intermetallic HfTaNb₇ in Cm, #8 was studied in rev-vdW-DF2 (remark: doubtful: it includes the strain energy of another functional's geometry), where its mixing enthalpy with respect to C2/m Ta₂Nb₇ and C2/m Hf₂Nb₇ equals 5.071 meV atom⁻¹.